With scalar-relativistic MP2, we obtain for the As–Sr pair (neutral atoms, isolated) (lowest-energy electronic solution found, vs. two non-interacting atoms) (remark: not checked against measurements) an interaction energy (0.4 Å apart) of 3786.1 eV, an interaction energy (0.45 Å apart) of 2702.5 eV, an interaction energy (0.5 Å apart) of 1997.9 eV, an interaction energy (0.6 Å apart) of 1106.9 eV, an interaction energy (0.7 Å apart) of 622.0 eV and an interaction energy (0.8 Å apart) of 376.0 eV.